Computed values

Crystal & Symmetry & System & Functional & Remark & Result \\
\hline
CoFe$_3$Ni$_6$ & P2$_1$/m & - & r2SCAN+rVV10 & doubtful: it includes the strain energy of another functional's geometry & formation energy -0.08 eV per atom \\
Al$_3$IrSc$_4$ & Pmmm & neutral scandium on the aluminum site ($\mathrm{Sc_{Al}}$) (next to 6 Al and 8 Sc), 32-atom cell, from the pure elements & DFT (PBEsol) & - & formation energy 1.46 eV \\
IrV$_{11}$(0 0 1) & Immm & 12.5 Å film & hybrid DFT (HSE06) & doubtful: it includes the strain energy of another functional's geometry & surface energy 2.98 J/m² \\
Hf$_3$N$_8$Sc$_5$ & R$\bar{3}$m & carbon at the nitrogen position ($\mathrm{C_{N}}$) (next to 2 Hf and 4 Sc), 1 in 16 & PET-MAD-S 1.6 (machine-learned potential) & - & substitution energy 2.27 eV \\
CdPb$_4$Se$_2$Te$_3$ & Cm & - & DFT (PBEsol) & - & formation energy -0.40 eV per atom \\
AuNiSn$_2$(0 1 0) & Pmmn & 9.0 Å film & HSE03 & - & calculated band gap 0.00 eV \\
Ba$_3$N$_2$OZn(1 1 0) & P4/mmm & 8.6 Å film & hybrid DFT (HSE06) & - & ionization energy 2.80 eV \\
ordered Mg$_{0.25}$Cd$_{0.75}$Te & P$\bar{4}$3m & bismuth at the tellurium position ($\mathrm{Bi_{Te}}$), 1 in 16 & AM05 & doubtful: the moment doesn't fit the electron count, so bands are partly filled on this k-mesh & net spin moment of the cell 0.848 μB; largest spin moment on one atom 0.271 μB \\
rutile O$_2$Ti & P4$_2$/mnm & chromium at the titanium position ($\mathrm{Cr_{Ti}}$), 1 in 8 & DFT (r2SCAN) & - & net spin moment of the cell 2 μB; largest spin moment on one atom 1.708 μB \\
CaAgCu2Ni2 & Imm2 & - & hybrid DFT (HSE06) & - & density of states within about 0.4 eV of the Fermi level 0.381 states/eV per atom; shear modulus (Hill average) 45.19 GPa; Young's modulus (Hill average) 117.7 GPa; Poisson's ratio (Hill average) 0.302; longitudinal speed of sound in a polycrystal 4.654 km/s; transverse speed of sound in a polycrystal 2.477 km/s \\
ordered Ta$_{0.5}$Nb$_{0.5}$C(11$\bar{2}$0) & R3m & 9.3 Å film & DFT (PBEsol) & - & surface energy 3.65 J/m² \\
NbSnZr(0 0 1) & I4/mmm & 15.4 Å film & PBEsol+DMFT & - & largest lasting moment of a d shell in the paramagnet 0.053 μB; largest instantaneous moment of a d shell 1.716 μB; mass enhancement of the quasiparticles 1.036 \\
Al$_2$As$_4$BIn & R3m & neutral arsenic on the aluminum site ($\mathrm{As_{Al}}$) (site 2 of 2), 32-atom cell, from the pure elements & DFT (r2SCAN) & doubtful & formation energy 2.59 eV \\
Nb3CN2 & P-6m2 & - & DFT (PBEsol) & - & density of states within about 0.4 eV of the Fermi level 0.395 states/eV per atom \\
Hf$_4$IrZn$_3$ & Pmmm & neutral zinc on the hafnium site ($\mathrm{Zn_{Hf}}$) (next to 8 Zn), 32-atom cell, from the pure elements & r2SCAN+SOC & doubtful: it includes the strain energy of another functional's geometry & formation energy 0.58 eV \\
AuZr & P4/mmm & platinum at the gold position ($\mathrm{Pt_{Au}}$), 1 in 16 & DFT (PBEsol) & - & density of states within about 0.4 eV of the Fermi level 0.926 states/eV per atom \\